Computed values

| compound | space group | case | method | result |
|---|---|---|---|---|
| B19 IrW | Pmma | +2.25% shear strain between [001] and [010] | r2SCAN | mean nearest-neighbor separation 2.722 angstrom; shortest W nearest-neighbour distance 2.722 angstrom; d_max from W to its first coordination shell 2.834 angstrom |
| cesium copper oxide (CsCuO2) | Cmcm | +1.5% biaxial strain in the (001) plane, other dimensions held | PET-MAD-S 1.6 (machine-learned potential) | total energy per atom referenced to zero strain 2.169 meV atom⁻¹; average in-plane stress (tensile positive) 1.041 GPa |